According to DD-r2SCAN, Cr on Al's site in zinc-blende AlAs in F-43m (net spin 3 μB at charge 0 and 4 μB at charge -1) (remark: such values missed their lab check) has a Franck–Condon energy E_FC in final charge state 0, from the ground-state geometry of initial charge state -1 of 0.19 eV, a HR factor, q = 0, starting at the q = -1 geometry of 11, an effective mode energy in charge state 0, one-dimensional 0/-1 configuration coordinate of 16 meV, a Franck–Condon energy E_FC in final charge state -1, from the ground-state geometry of initial charge state 0 of 0.19 eV, a HR factor, q = -1, starting at the q = 0 geometry of 10 and an effective mode energy in charge state -1, one-dimensional 0/-1 configuration coordinate of 16 meV.
At the DFT (r2SCAN) level, interstitial O near the interface of Si2N2O on Si(001) (3.8 Å into the Si from interface 2, bonded to 2 Si at charge 0) (remark: one site in one model; shallow levels aren't counted) shows a charge state of lowest formation energy over the whole Si band gap of 0.00 e.
According to harmonic transition-state theory on RPBE//rev-vdW-DF2, the reaction MoCp2Cl2* → MoCp2Cl* + Cl* on Mo(110) (remark: it probably has a faster way to split; further bonds break past the saddle) has a 200 °C forward rate constant, log10(k/s⁻¹) of 9.5, a 300 °C forward rate constant, log10(k/s⁻¹) of 10.1, a 400 °C forward rate constant, log10(k/s⁻¹) of 10.5 and a log10 of the reactive uptake coefficient per gas-surface collision at T = 300 °C of 0.0.
According to DD-PBE0 on HSE06 geometries, Au on Si's site next to interstitial Li in diamond cubic Si in Fd-3m (charge -1, spin 1/2, about C1 symmetry) has a N↑ − N↓ summed over all Au atoms of 0.18 electrons, a N↑ − N↓ summed over all Li atoms of 0.02 electrons and a N↑ − N↓ summed over all Si atoms of 0.81 electrons.